Calculated properties

r2SCAN predicts that NiSrF6 in R-3m (-4.5% isotropic strain within the (11-20) plane) (remark: doubtful: two programs disagree under PBEsol) has a ΔE vs. the undeformed cell of 24.69 meV atom⁻¹.
BEEF-vdW gives In5P4Sb in I-4m2 (-1% isotropic strain within the (001) plane) a ΔE vs. the undeformed cell of 1.362 meV atom⁻¹ and an avg. in-plane stress (+ = tension) of -0.760 GPa.
PBEsol gives SnIn2ZnN4 in I-4 (shear strain of +6.75% between the [100] and [001] directions) a ΔE vs. the undeformed cell of 18.02 meV atom⁻¹ and a τ_shear of 5.960 GPa.
vdW-DF3-opt1 gives ZrTe in P4/nmm (-1.2% isotropic strain within the (001) plane) a ΔE vs. the undeformed cell of 5.191 meV atom⁻¹ and an avg. in-plane stress (+ = tension) of -2.664 GPa.
r2SCAN predicts that WCaBa2O6 in C2/m (under uniaxial strain of +2% in the [001] direction) has a ΔE vs. the undeformed cell of 2.997 meV atom⁻¹ and a σ (uniaxial, tension positive) of 3.214 GPa.
r2SCAN predicts that Mg3Hf2TiIr3Ga3 in Imm2 (+3.6% biaxial strain in the (001) plane) has a ΔE vs. the undeformed cell of 14.95 meV atom⁻¹ and an avg. in-plane stress (+ = tension) of 4.398 GPa.
rSCAN predicts that rock-salt PbSe in Fm-3m (-3.6% uniaxial strain along [111], other dimensions held) has a ΔE vs. the undeformed cell of 9.370 meV atom⁻¹ and a σ (uniaxial, tension positive) of -2.849 GPa.
LDA predicts that Mo2SSeTe2 in R3m (-2.4% isotropic strain within the (0001) plane) has a ΔE vs. the undeformed cell of 16.60 meV atom⁻¹ and an avg. in-plane stress (+ = tension) of -5.434 GPa.
SevenNet-l3i5+D3(BJ) (machine-learned potential) gives Zn2SrF6 in C2/m (+2.4% isotropic strain within the (001) plane) a ΔE vs. the undeformed cell of 4.565 meV atom⁻¹ and an avg. in-plane stress (+ = tension) of 1.986 GPa.
PET-OMat-S (machine-learned potential) predicts that SnGe2 in P-3m1 (-0.5% biaxial strain in the (0001) plane) has a ΔE vs. the undeformed cell of 0.493 meV atom⁻¹ and an avg. in-plane stress (+ = tension) of -0.565 GPa.
MACE-MPA-0 (machine-learned potential) gives ZnAlAsS in R3m (-3.6% biaxial strain in the (0001) plane) a ΔE vs. the undeformed cell of 26.47 meV atom⁻¹ and an avg. in-plane stress (+ = tension) of -5.601 GPa.
MACE-MPA-0 (machine-learned potential) gives TaMo6 in R-3m (-1% biaxial strain in the (0001) plane) a ΔE vs. the undeformed cell of 3.801 meV atom⁻¹ and an avg. in-plane stress (+ = tension) of -3.879 GPa.